First-principles data

* Cs2Cu2TiSe4 [P42/mcm]: DFT-PBE effective mass of electrons 0.82 m₀
* Th2Ga [I4/mcm]: DFT-PBEsol lowest ω_opt(Γ) (< 0 if imaginary) 54.44 cm⁻¹
* SrAl3Ga [Cmmm]: PBE+D3(BJ) (remark: doubtful: it includes the strain energy of another functional's geometry) configurational energy (I-4m2 ordering taken as zero) -33.83 meV/atom
* CoNi6Cu [P4/mmm]: DFT-r2SCAN mean density of states in a window of roughly ±0.2 eV centred on EF 0.892 states/eV per atom, spin polarization around the Fermi energy -65.86 %, largest atomic spin magnetic moment 2.015 μB